Formula	Case	Theory	Remark	net growth per cycle of ruthenium at a deposition temperature of 100 °C [atoms/nm²]	net growth per cycle of ruthenium at a deposition temperature of 200 °C [atoms/nm²]	net growth per cycle of ruthenium at a deposition temperature of 300 °C [atoms/nm²]
ruthenium thermal ALD on the Ru(0001) surface by alternating Ru(Me-amd)2(CO)<sub>2</sub> and NH<sub>3</sub> pulses	doses: 10 Pa for 2 s then 100 Pa for 10 s, with 5 s purges, Me-amd: N,N'-dimethylacetamidinate	a mean-field microkinetic model on RPBE//rev-vdW-DF2 (worse than guessing on published processes)	this model missed its lab check; the precursor already loosens a ligand as it lands; the model has no sink for the precursor's carbon, so any that stays limits growth; no growth of Ru, with solid C favoured; that may be false, as this functional puts deposition too far uphill	0.00	0.00	0.00